compound  symmetry  system  theory  theoretical band gap [eV]
Fe3 Zn1  Immm  -  WC  0.00
C10H6Br2N2O4  P-1  -  MS-B86bl  1.59
Ni1 O6 S1 Sr1  P312  +0.5% biaxial strain in the (0001) plane  HSE06 hybrid DFT  3.01
Ca1 Sr5  P4/mmm  -  WC  0.00